Simulation summary

Task: estimate the HISS result for the (11-20) surface of MgPbSnSe₃ (P3m1, trigonal) (8.3 Å film).
Answer: CBM depth below vacuum 3.28 eV

Q: What does r²SCAN give for the (11-20) surface of RbCdIrCl₆ (P312, trigonal) (9.8 Å film)?
A: The CBM depth below vacuum is 5.24 eV.

Q: What does HSE06+D3 give for a two-dimensional structure of CdHgAsBr (Pmma, orthorhombic) (2 layers)?
A: The CBM depth below vacuum is 4.05 eV.

Task: estimate the rVV10 result for a two-dimensional structure of ZrSn₂S₅Se (Cm, monoclinic) (1 layer).
Answer: CBM depth below vacuum 5.80 eV

Task: estimate the HSE06+D3 result for a sheet of SnTeS4 (P2/m) (2 layers).
Answer: CBM depth below vacuum 4.90 eV

Q: What does revTPSS give for a two-dimensional structure of FeC₆Sn₂N₆ (P-3, trigonal) (1 layer)?
A: The CBM depth below vacuum is 1.62 eV.

Q: What does r²SCAN give for the (100) surface of IrBiS (Pca2₁, orthorhombic) (6.1 Å film)?
A: The CBM depth below vacuum is 4.30 eV.

Q: What does HSE give for the (010) surface of In₃Ga₂P₄Sb (Cm, monoclinic) (6.2 Å film)?
A: The CBM depth below vacuum is 4.46 eV.